Relaxed structures from a DFT study of Sn on Ga's site at the Ga core of the 90° Shockley partial in GaAs (F-43m)

They can include metastable forms and reference structures, such as a clean host or a free molecule. Learned potentials proposed many of the starting structures, and made any amorphous part.

The defect in the dipole's cell (As288Ga287Sn, charge +1), relaxed in r2SCAN:
576
Lattice="19.6274 -19.6999 0.0151 21.968 19.6999 -0.0305 0 0 16.0337" pbc="T T T"
Ga 22.71 -15.989 0.016
As 15.677 -13.53 0.009
As 22.618 -13.534 0.007
Ga 17.997 -12.707 0.011
Ga 24.898 -12.671 0.005
As 10.98 -10.252 0.02
As 17.967 -10.248 0.008
Ga 20.287 -9.431 0.006
As 20.324 -6.973 0.006
As 27.2 -6.989 0
Ga 22.641 -6.151 0.002
Ga 29.504 -6.201 0.019
Ga 8.596 -6.131 0.02
Ga 15.705 -6.141 0.001
As 8.508 -3.672 0.024
As 22.764 -3.692 0.001
As 29.56 -3.744 0.012
Ga 3.802 -2.869 0.015
Ga 18.196 -2.867 0.001
Ga 25.084 -2.863 -0.007
As 18.541 -0.424 0.004
Ga 1.093 0.418 0.019
As 35.442 2.827 0.002
As 21.145 2.871 -0.003
As 14.365 3.002 -0.003
Ga 23.475 3.708 -0.006
Ga 37.752 3.713 -0.013
Ga 16.649 3.753 0.002
As 30.601 6.105 0.03
As 16.713 6.187 0.007
As 23.583 6.162 -0.002
Ga 19.007 6.991 -0.001
Ga 25.912 6.975 0.002
Ga 32.937 6.958 -0.002
As 12.133 9.413 -0.012
As 19.023 9.437 0.003
As 25.946 9.436 -0.002
Ga 14.43 10.206 0.027
Ga 21.32 10.263 -0.006
Ga 28.271 10.256 0.01
As 21.278 12.719 -0.01
As 28.245 12.722 -0.006
Ga 16.686 13.463 -0.01
Ga 23.58 13.541 -0.012
As 23.467 15.997 -0.023
Ga 18.845 16.798 -0.022
As 3.437 -0.416 0.076
Ga 7.908 0.419 0.079
Ga 30.585 3.619 0.085
As 14.402 12.644 0.068
Ga 31.87 -3.017 0.215
Ga 13.898 0.619 0.274
As 32.427 -0.627 0.724
Ga 11.661 0.613 1.326
As 34.72 -0.617 1.74
Ga 12.18 -6.057 1.945
As 12.246 -3.573 1.858
As 28.79 -0.476 1.948
Ga 24.33 0.427 1.932
As 10.975 2.931 1.906
Ga 8.701 7.016 1.95
As 16.977 -16.815 2.01
Ga 19.28 -15.981 2.015
As 19.166 -13.53 2.011
As 26.044 -13.502 1.988
Ga 14.469 -12.743 2.015
Ga 21.47 -12.71 2.01
As 14.465 -10.261 2.009
As 21.437 -10.257 2.007
As 28.305 -10.255 1.989
Ga 30.615 -9.508 2.002
Ga 9.816 -9.394 2.03
Ga 16.8 -9.431 2.014
Ga 23.738 -9.43 2.008
As 30.604 -7.081 2.008
As 16.84 -6.964 2.019
As 23.768 -6.979 2.006
As 9.83 -6.902 2.018
Ga 19.178 -6.151 2.012
Ga 26.072 -6.174 2.001
As 5.021 -3.671 2.025
As 19.308 -3.691 2.018
As 26.166 -3.717 1.998
Ga 35.102 -3.037 2.007
Ga 21.645 -2.857 2.002
Ga 28.469 -2.933 2.013
Ga 14.692 -2.808 1.98
As 21.975 -0.409 1.985
Ga 17.508 0.413 2.033
Ga 39.264 0.433 1.969
As 4.234 2.874 1.998
As 17.721 2.87 2.006
As 24.638 2.873 1.987
Ga 34.152 3.575 2.007
Ga 20.024 3.7 2.004
Ga 27.01 3.67 1.997
Ga 6.484 3.76 1.968
Ga 13.218 3.825 1.974
As 27.088 6.139 2
As 34.099 6.075 1.994
As 13.273 6.241 2.004
As 20.13 6.154 2.003
Ga 29.435 6.942 2.04
Ga 15.578 6.986 2.011
Ga 22.437 6.987 2.002
As 15.581 9.42 2.026
As 22.471 9.445 2.001
As 29.462 9.43 2.014
Ga 17.871 10.24 2.008
Ga 24.786 10.269 2.001
As 17.829 12.687 2.006
As 24.759 12.731 1.995
Ga 20.113 13.522 1.995
Ga 27.076 13.566 2
As 20 15.976 1.982
Ga 22.278 16.815 1.979
As 21.95 19.272 1.982
Ga 32.889 -6.303 2.115
Ga 7.341 -2.798 2.066
As 15.217 -0.399 2.063
Ga 4.641 0.427 2.062
As 31.707 2.772 2.137
As 32.852 -3.873 2.239
As 7.028 -0.342 2.206
Ga 31.033 0.397 2.454
As 11.764 -0.366 3.643
Ga 11.191 -2.754 3.915
As 38.068 -0.431 3.91
Ga 27.646 0.405 3.903
Ga 35.685 0.415 3.877
Ga 9.857 3.808 3.93
As 9.847 6.237 3.943
As 20.434 -16.822 4.016
Ga 22.723 -15.99 4.019
As 15.673 -13.541 4.014
As 22.615 -13.541 4.013
Ga 17.995 -12.715 4.013
Ga 24.905 -12.718 4.007
As 10.982 -10.264 4.026
As 17.969 -10.257 4.012
As 24.863 -10.273 4.007
Ga 27.158 -9.476 3.998
Ga 13.304 -9.388 4.005
Ga 20.287 -9.438 4.01
As 20.327 -6.982 4.01
As 27.157 -7.044 4.005
As 13.325 -6.899 3.984
Ga 29.466 -6.335 4.012
Ga 22.639 -6.152 4.007
Ga 15.682 -6.109 4.021
Ga 8.671 -6.008 4.026
As 29.458 -3.92 4.001
As 36.233 -3.769 4.031
As 22.761 -3.697 4.003
As 15.78 -3.642 4.031
As 8.699 -3.498 4.029
Ga 3.778 -2.879 4.016
Ga 25.075 -2.875 3.998
Ga 18.164 -2.847 4.018
As 3.436 -0.423 4.01
As 25.348 -0.422 3.973
Ga 1.118 0.424 3.99
Ga 20.877 0.422 4.023
As 28.149 2.828 4.024
As 14.29 2.87 3.958
As 21.157 2.872 4.004
As 35.412 2.858 3.995
As 7.575 2.998 3.988
Ga 16.585 3.685 4.003
Ga 23.488 3.703 3.996
Ga 37.749 3.701 3.976
As 16.683 6.139 4.013
As 23.596 6.164 4
Ga 32.939 6.943 4.007
Ga 12.138 7.02 4.005
Ga 18.983 6.961 4.006
Ga 25.926 6.987 4.001
As 12.128 9.445 4.01
As 19.01 9.413 4.007
As 25.969 9.457 4
Ga 14.439 10.194 4.038
Ga 21.307 10.249 4.004
Ga 28.299 10.298 4.009
As 21.269 12.705 3.999
As 28.304 12.783 3.998
Ga 16.686 13.48 4.018
Ga 23.569 13.53 3.995
As 23.451 15.985 3.984
Ga 18.846 16.817 3.978
As 18.527 -0.405 4.077
Ga 14.063 0.398 4.051
Ga 30.569 3.611 4.132
As 30.596 6.097 4.072
As 14.42 12.622 4.079
Ga 31.667 -3.045 4.243
Ga 8.075 0.61 4.284
As 31.153 -0.64 4.771
Ga 10.313 0.602 5.327
As 28.85 -0.623 5.762
As 34.774 -0.481 5.926
Ga 39.239 0.421 5.923
As 10.944 2.924 5.907
As 16.954 -16.824 6.014
Ga 19.264 -15.993 6.016
As 19.156 -13.539 6.02
As 26.042 -13.501 6.023
Ga 14.506 -12.7 6.018
Ga 21.463 -12.719 6.017
As 21.428 -10.265 6.017
As 28.307 -10.258 6.002
As 14.483 -10.233 6.006
Ga 30.609 -9.483 6.03
Ga 9.817 -9.398 6.028
Ga 16.815 -9.422 6.015
Ga 23.729 -9.441 6.009
As 30.602 -7.054 6.039
As 16.854 -6.963 6.01
As 23.754 -6.993 6.013
As 9.829 -6.907 6.025
Ga 19.188 -6.151 6.013
Ga 26.058 -6.203 6.011
Ga 12.174 -6.055 6.008
As 26.126 -3.757 6.011
As 4.994 -3.704 6.01
As 19.318 -3.696 6.009
As 12.229 -3.566 6.006
Ga 28.424 -3.027 5.986
Ga 21.654 -2.863 6.009
Ga 35.076 -2.945 6.017
Ga 7.299 -2.819 6.005
As 21.991 -0.417 6.017
Ga 4.461 0.419 6.045
Ga 24.309 0.438 5.997
As 4.229 2.88 6.01
As 17.698 2.866 6.013
As 24.622 2.883 6.008
Ga 13.236 3.716 5.97
Ga 20.017 3.688 6.005
Ga 26.977 3.698 6.001
Ga 34.232 3.691 6.037
Ga 6.491 3.762 6.009
As 20.124 6.147 6.009
As 13.258 6.163 5.991
As 27.077 6.159 6.013
As 34.153 6.153 6.011
Ga 8.707 7.005 5.962
Ga 15.557 6.959 6.018
Ga 22.435 6.975 6.004
Ga 29.42 6.971 6.048
As 15.574 9.4 6.039
As 22.468 9.433 6.006
As 29.456 9.448 6.021
Ga 17.868 10.219 6.011
Ga 24.782 10.254 6.004
As 17.836 12.665 6.01
As 24.748 12.713 5.997
Ga 20.113 13.527 6.001
Ga 27.062 13.54 5.994
As 20 15.985 5.987
Ga 22.28 16.824 5.986
As 21.963 19.283 5.955
Ga 32.897 -6.292 6.092
Ga 14.643 -2.781 6.057
As 6.739 -0.408 6.07
Ga 17.332 0.421 6.073
As 32.865 -3.858 6.173
As 14.936 -0.332 6.2
As 31.907 2.824 6.151
Ga 32.548 0.442 6.46
As 10.204 -0.386 7.641
Ga 10.816 -2.779 7.912
As 25.508 -0.421 7.939
Ga 27.9 0.418 7.897
Ga 35.926 0.391 7.881
Ga 9.876 3.779 7.921
As 20.421 -16.824 8.023
Ga 22.708 -15.988 8.015
As 15.677 -13.53 8.026
As 22.618 -13.534 8.021
Ga 17.997 -12.707 8.026
Ga 24.899 -12.672 8.01
As 10.98 -10.252 8.037
As 17.967 -10.248 8.024
As 24.876 -10.232 8.015
Ga 13.313 -9.416 8.015
Ga 20.287 -9.431 8.022
Ga 27.181 -9.436 8.004
As 20.324 -6.973 8.023
As 27.2 -6.989 8.016
As 13.354 -6.942 7.991
Ga 22.641 -6.151 8.019
Ga 29.503 -6.201 8.035
Ga 8.595 -6.129 8.028
Ga 15.704 -6.14 8.017
As 36.224 -3.796 8.004
As 8.506 -3.671 8.018
As 15.835 -3.684 8.01
As 22.764 -3.692 8.018
As 29.56 -3.744 8.029
Ga 3.8 -2.875 8.023
Ga 18.195 -2.867 8.017
Ga 25.084 -2.863 8.01
As 18.541 -0.424 8.016
As 38.221 -0.437 7.963
Ga 1.082 0.417 8.027
Ga 7.914 0.408 8.022
Ga 20.861 0.423 8
As 35.442 2.827 8.019
As 7.633 2.882 7.986
As 21.145 2.871 8.013
As 28.186 2.857 7.982
As 14.362 3.002 8.008
Ga 23.475 3.708 8.01
Ga 37.752 3.713 8.003
Ga 16.647 3.752 8.018
As 30.601 6.105 8.047
As 9.842 6.209 7.96
As 16.712 6.186 8.022
As 23.583 6.162 8.014
Ga 12.141 6.982 7.992
Ga 19.006 6.99 8.015
Ga 25.912 6.974 8.018
Ga 32.937 6.958 8.016
As 12.133 9.411 8.004
As 19.022 9.436 8.019
As 25.946 9.435 8.014
Ga 14.43 10.205 8.042
Ga 21.319 10.262 8.01
Ga 28.271 10.256 8.025
As 21.276 12.717 8.006
As 28.244 12.721 8.008
Ga 16.686 13.463 8.007
Ga 23.578 13.538 8.002
As 23.465 15.994 7.992
Ga 18.845 16.798 7.995
As 3.421 -0.423 8.071
Ga 30.585 3.62 8.101
As 14.402 12.643 8.085
Ga 31.87 -3.017 8.232
Ga 13.903 0.62 8.288
As 32.427 -0.627 8.741
Ga 11.655 0.619 9.318
As 34.72 -0.617 9.757
As 12.243 -3.567 9.866
Ga 24.33 0.427 9.949
As 10.974 2.936 9.909
Ga 6.471 3.765 9.937
As 16.977 -16.815 10.027
Ga 19.279 -15.981 10.029
As 19.166 -13.53 10.028
As 26.041 -13.498 10
Ga 14.469 -12.743 10.032
Ga 21.469 -12.709 10.023
As 14.465 -10.261 10.025
As 21.437 -10.256 10.023
As 28.304 -10.256 10.005
Ga 30.615 -9.508 10.017
Ga 9.816 -9.393 10.046
Ga 16.8 -9.432 10.031
Ga 23.738 -9.431 10.023
As 30.604 -7.081 10.024
As 16.841 -6.964 10.035
As 23.768 -6.98 10.022
As 9.828 -6.898 10.03
Ga 19.178 -6.151 10.029
Ga 26.073 -6.174 10.018
Ga 12.179 -6.053 9.961
As 5.009 -3.686 10.038
As 19.308 -3.691 10.034
As 26.166 -3.718 10.015
Ga 35.103 -3.037 10.024
Ga 21.645 -2.857 10.018
Ga 28.469 -2.933 10.03
Ga 14.693 -2.812 9.995
As 28.79 -0.476 9.965
As 21.975 -0.409 10.001
Ga 17.517 0.414 10.047
Ga 39.264 0.432 9.986
As 4.221 2.884 10.01
As 17.721 2.87 10.021
As 24.638 2.873 10.004
Ga 34.152 3.575 10.024
Ga 20.025 3.7 10.02
Ga 27.01 3.67 10.014
Ga 13.221 3.825 9.987
As 27.088 6.139 10.016
As 34.1 6.075 10.011
As 13.273 6.241 10.018
As 20.129 6.154 10.019
Ga 8.702 7.015 9.957
Ga 15.579 6.986 10.027
Ga 22.436 6.985 10.019
As 15.581 9.42 10.042
As 22.469 9.443 10.017
As 29.462 9.43 10.03
Ga 17.871 10.24 10.024
Ga 24.783 10.265 10.017
As 17.829 12.687 10.023
As 24.753 12.725 10.01
Ga 20.113 13.522 10.012
Ga 27.07 13.552 10.015
As 20 15.976 9.999
Ga 22.278 16.815 9.995
As 21.95 19.272 9.998
Ga 32.889 -6.303 10.131
Ga 7.338 -2.854 10.063
As 6.939 -0.397 10.102
As 15.227 -0.403 10.07
Ga 4.569 0.438 10.062
Ga 29.436 6.942 10.057
As 31.707 2.772 10.154
As 32.852 -3.873 10.256
Ga 31.033 0.397 10.471
As 11.794 -0.379 11.655
Ga 11.2 -2.767 11.934
As 38.069 -0.43 11.929
Ga 27.646 0.405 11.92
Ga 35.686 0.415 11.895
Ga 9.883 3.831 11.926
As 20.432 -16.822 12.033
Ga 22.716 -15.981 12.035
As 15.673 -13.541 12.031
As 22.612 -13.536 12.03
Ga 17.995 -12.716 12.03
Ga 24.903 -12.718 12.022
As 10.981 -10.262 12.042
As 17.97 -10.258 12.029
As 24.864 -10.273 12.024
Ga 27.159 -9.477 12.014
Ga 13.304 -9.389 12.021
Ga 20.288 -9.439 12.027
As 20.327 -6.982 12.027
As 27.157 -7.045 12.022
As 13.325 -6.899 11.999
Ga 29.466 -6.335 12.028
Ga 22.64 -6.153 12.024
Ga 15.683 -6.11 12.038
Ga 8.67 -6.016 12.042
As 29.458 -3.92 12.018
As 36.233 -3.768 12.048
As 22.761 -3.698 12.02
As 15.782 -3.643 12.047
As 8.697 -3.496 12.044
Ga 3.777 -2.888 12.033
Ga 25.075 -2.875 12.015
Ga 18.166 -2.848 12.035
As 3.428 -0.429 12.033
As 25.348 -0.422 11.99
Ga 1.109 0.423 12.011
Ga 20.879 0.422 12.04
As 28.149 2.828 12.041
As 14.294 2.871 11.973
As 21.158 2.872 12.021
As 35.413 2.858 12.012
As 7.565 3.101 12.003
Ga 16.591 3.687 12.02
Ga 23.489 3.703 12.013
Ga 37.749 3.701 11.994
As 16.684 6.14 12.029
As 23.596 6.164 12.017
As 9.851 6.253 11.96
Ga 32.939 6.944 12.024
Ga 12.147 7.028 12.019
Ga 18.984 6.962 12.023
Ga 25.926 6.986 12.018
As 19.011 9.413 12.023
As 12.13 9.451 12.026
As 25.968 9.456 12.017
Ga 21.308 10.249 12.021
Ga 28.299 10.294 12.026
As 21.268 12.705 12.016
As 28.302 12.78 12.014
Ga 16.687 13.481 12.035
Ga 23.568 13.528 12.012
As 23.449 15.983 12.002
Ga 18.847 16.818 11.996
As 18.529 -0.406 12.094
Ga 14.096 0.397 12.062
Ga 30.569 3.611 12.149
As 30.596 6.097 12.089
Ga 14.441 10.197 12.054
As 14.421 12.624 12.095
Ga 31.667 -3.045 12.26
Sn 8.146 0.566 12.256
As 31.152 -0.64 12.788
Ga 10.559 0.607 13.476
As 28.85 -0.623 13.779
As 34.773 -0.481 13.943
Ga 39.24 0.421 13.943
As 10.95 2.973 13.929
As 16.954 -16.823 14.032
Ga 19.265 -15.993 14.036
As 19.156 -13.538 14.038
As 26.04 -13.49 14.045
Ga 14.506 -12.701 14.035
Ga 21.462 -12.718 14.038
As 21.428 -10.264 14.035
As 28.307 -10.257 14.02
As 14.484 -10.233 14.022
Ga 30.61 -9.482 14.048
Ga 9.816 -9.398 14.045
Ga 16.815 -9.423 14.032
Ga 23.73 -9.442 14.027
As 16.855 -6.963 14.027
As 23.754 -6.993 14.03
As 9.827 -6.905 14.045
Ga 19.188 -6.151 14.03
Ga 26.058 -6.203 14.028
Ga 12.177 -6.063 14.025
As 26.126 -3.757 14.028
As 4.988 -3.712 14.032
As 19.319 -3.696 14.026
As 12.236 -3.573 14.024
Ga 28.424 -3.028 14.003
Ga 7.302 -2.862 14.038
Ga 21.655 -2.863 14.026
Ga 35.076 -2.945 14.034
As 21.991 -0.417 14.035
Ga 24.309 0.439 14.015
As 4.221 2.888 14.028
As 17.7 2.866 14.03
As 24.622 2.883 14.025
Ga 13.262 3.729 13.99
Ga 20.018 3.689 14.022
Ga 26.977 3.698 14.018
As 20.124 6.147 14.026
As 13.262 6.173 14.009
As 27.077 6.159 14.03
As 34.153 6.153 14.027
Ga 8.709 7.008 13.985
Ga 15.563 6.963 14.035
Ga 22.435 6.975 14.021
As 22.467 9.433 14.023
As 29.456 9.448 14.039
Ga 17.87 10.221 14.028
Ga 24.782 10.252 14.021
As 17.837 12.667 14.027
As 24.746 12.711 14.015
Ga 20.114 13.528 14.018
Ga 27.061 13.532 14.014
As 20.001 15.986 14.005
Ga 22.282 16.824 14.005
As 21.966 19.284 13.981
As 30.602 -7.053 14.056
Ga 32.897 -6.291 14.109
Ga 14.651 -2.781 14.074
Ga 4.432 0.432 14.067
Ga 17.338 0.422 14.092
Ga 34.232 3.691 14.054
Ga 6.476 3.777 14.067
Ga 29.42 6.97 14.065
As 15.575 9.403 14.056
As 32.865 -3.858 14.189
As 6.702 -0.448 14.184
As 14.942 -0.332 14.22
As 31.907 2.824 14.168
Ga 32.548 0.442 14.476
As 10.195 -0.406 15.698
Ga 10.826 -2.807 15.933
Ga 27.9 0.417 15.914
Ga 35.925 0.392 15.898
As 20.424 -16.823 16.043
As 24.876 -10.231 16.034
Ga 13.313 -9.418 16.031
Ga 27.181 -9.435 16.024
As 13.356 -6.945 16.009
As 36.224 -3.795 16.021
As 15.835 -3.685 16.03
As 25.508 -0.421 15.956
As 38.22 -0.437 15.981
Ga 20.861 0.423 16.019
As 7.632 2.889 16.022
As 28.185 2.856 16
Ga 9.875 3.785 15.967
As 9.843 6.213 15.983
Ga 12.144 6.984 16.013
